Compound; Space group; System; Method; Volume per atom [Å3/atom]
kesterite Cu2ZnGeTe4; -; -2% strain applied along the [100] axis; HISS+SOC; 27.0
tetragonal Nb5Mo3; P4/mmm; at a pressure of 1.5 GPa; PET-OMat-S (machine-learned potential); 17.1